First-principles data

1. SrPdSb [I41md, no. 109]: r²SCAN+rVV10 average Sr Bader charge 1.43 e, average Pd Bader charge -0.82 e, average Sb Bader charge -0.61 e
2. Tl4HgCl6 [P4/mnc, no. 128]: r²SCAN+rVV10 average Tl Bader charge 0.74 e, average Hg Bader charge 0.87 e, average Cl Bader charge -0.64 e
3. Ag6TeS2 [C2/c]: r²SCAN average Ag Bader charge 0.29 e, average Te Bader charge -0.28 e, average S Bader charge -0.72 e
4. Hf6CuIn2 [P-62m, no. 189]: r²SCAN average Hf Bader charge 0.83 e, average Cu Bader charge -1.98 e, average In Bader charge -1.50 e
5. ordered CaGa1.5Al2.5 [Ibam, no. 72]: r²SCAN average Ca Bader charge 1.39 e, average Ga Bader charge -1.92 e, average Al Bader charge 0.60 e
6. Cs2Al2Sb2O7 [P-3m1]: r²SCAN average Cs Bader charge 0.87 e, average Al Bader charge 2.57 e, average Sb Bader charge 1.85 e, average O Bader charge -1.51 e
7. Pd7BiSb2 [I4/mmm, no. 139]: r²SCAN average Pd Bader charge -0.25 e, average Bi Bader charge 0.59 e, average Sb Bader charge 0.58 e
8. Y3MgAl8 [R3m, no. 160]: r²SCAN average Y Bader charge 1.39 e, average Mg Bader charge 1.51 e, average Al Bader charge -0.71 e
9. K3BiNp2Se6 [C2/m, no. 12]: r²SCAN+rVV10 average K Bader charge 0.80 e, average Bi Bader charge 1.19 e, average Np Bader charge 1.80 e, average Se Bader charge -1.20 e
10. Tl2BaNp3O12 [C2/m]: r²SCAN+U average Tl Bader charge 0.86 e, average Ba Bader charge 1.65 e, average Np Bader charge 2.93 e, average O Bader charge -1.01 e
11. Ba2Pt4Bi3Sb [P-4m2, no. 115]: r²SCAN+rVV10 average Ba Bader charge 1.31 e, average Pt Bader charge -0.97 e, average Bi Bader charge 0.35 e, average Sb Bader charge 0.23 e
12. K2U3O8(TeO3)2 [P-1]: r²SCAN average K Bader charge 0.89 e, average U Bader charge 3.05 e, average Te Bader charge 2.40 e, average O Bader charge -1.12 e
13. ZrP5 [P21/m, no. 11]: r²SCAN average Zr Bader charge 1.79 e, average P Bader charge -0.36 e
14. Sc4GaAsTe2 [P2/m, no. 10]: r²SCAN average Sc Bader charge 1.58 e, average Ga Bader charge -1.85 e, average As Bader charge -1.81 e, average Te Bader charge -1.32 e
15. La4RhPtTe2 [P2/m, no. 10]: r²SCAN+rVV10 average La Bader charge 1.52 e, average Rh Bader charge -1.75 e, average Pt Bader charge -1.78 e, average Te Bader charge -1.27 e
16. CuGaF6 [C2/m, no. 12]: r²SCAN+rVV10 average Cu Bader charge 1.78 e, average Ga Bader charge 2.21 e, average F Bader charge -0.67 e
17. Li3Sr3La5O12 [Pm, no. 6]: r²SCAN average Li Bader charge 0.87 e, average Sr Bader charge 1.56 e, average La Bader charge 2.05 e, average O Bader charge -1.46 e
18. Y4Bi3As [Cmmm, no. 65]: r²SCAN+rVV10 average Y Bader charge 1.73 e, average Bi Bader charge -1.68 e, average As Bader charge -1.89 e
19. YAm5N6 [C2/m, no. 12]: r²SCAN average Y Bader charge 1.94 e, average Am Bader charge 1.64 e, average N Bader charge -1.69 e
20. Ac2NI2Cl [Ibam, no. 72]: r²SCAN+rVV10 average Ac Bader charge 2.07 e, average N Bader charge -1.84 e, average I Bader charge -0.74 e, average Cl Bader charge -0.81 e
21. Ca2Ga2Al5 [P4/mmm, no. 123]: r²SCAN average Ca Bader charge 1.27 e, average Ga Bader charge -1.65 e, average Al Bader charge 0.15 e
22. Ba3LaNb3O12 [R3m, no. 160]: r²SCAN average Ba Bader charge 1.59 e, average La Bader charge 2.22 e, average Nb Bader charge 2.80 e, average O Bader charge -1.28 e
23. Ti3GaC [C2/m, no. 12]: r²SCAN average Ti Bader charge 1.15 e, average Ga Bader charge -1.30 e, average C Bader charge -2.14 e
24. Ca2AuZn3Al4 [P-4m2, no. 115]: r²SCAN average Ca Bader charge 1.38 e, average Au Bader charge -2.15 e, average Zn Bader charge -1.37 e, average Al Bader charge 0.88 e
25. HfVRu2 [Fm-3m]: r²SCAN average Hf Bader charge 1.57 e, average V Bader charge 1.07 e, average Ru Bader charge -1.32 e
26. PdAu14Sb [Amm2, no. 38]: r²SCAN average Pd Bader charge -0.01 e, average Au Bader charge -0.05 e, average Sb Bader charge 0.67 e
27. RaCuSF [P4/nmm, no. 129]: r²SCAN average Ra Bader charge 1.61 e, average Cu Bader charge 0.44 e, average S Bader charge -1.18 e, average F Bader charge -0.87 e
28. La3YSb3 [C2]: r²SCAN+rVV10 average La Bader charge 1.29 e, average Y Bader charge 1.57 e, average Sb Bader charge -1.81 e
29. Sr3Rh3Zn [Cmcm, no. 63]: r²SCAN average Sr Bader charge 1.26 e, average Rh Bader charge -1.23 e, average Zn Bader charge -0.09 e
30. Ca2AgSb [P4/mmm]: r²SCAN+rVV10 average Ca Bader charge 1.35 e, average Ag Bader charge -1.05 e, average Sb Bader charge -1.65 e
31. TiNbMnCo [P4mm, no. 99]: r²SCAN average Ti Bader charge 1.26 e, average Nb Bader charge 0.75 e, average Mn Bader charge -0.92 e, average Co Bader charge -1.09 e
32. SbO2 [Pnna]: r²SCAN average Sb Bader charge 2.59 e, average O Bader charge -1.30 e